Computed values

α-cristobalite SiO2(101) surface with 4.9 single silanols/nm², etch step (*O)2(*S)SiF + HF(g) + NH3(g) → (*O)2SiF2 + *SH + NH3(g) (HF breaking the Si-S back bond, with NH3 as the proton's relay; S in place of one of the site's O neighbours), 1.63 nm² surface cell by rev-vdW-DF2//r2SCAN+rVV10 (remark: not checked against measurements; a proton is already shared or passed in the adsorbed state) -> pre-reaction coadsorption energy of the two molecules (negative values indicate binding) -1.67 eV